* ZrSb [Cmcm]: r2SCAN meta-GGA bulk elastic modulus 96 GPa
* Ag2CuAsSe4 [I-4]: r²SCAN+rVV10 net magnetization 0.00 Bohr magnetons per atom
* Sr3Au8Sn3 [Pnnm]: r2SCAN meta-GGA net magnetization 0.00 Bohr magnetons per atom
* (112)-oriented Cu2ZnSnTe2Se2 surface [P1]: r2SCAN meta-GGA (remark: may be polar) specific surface energy 0.39 J/m2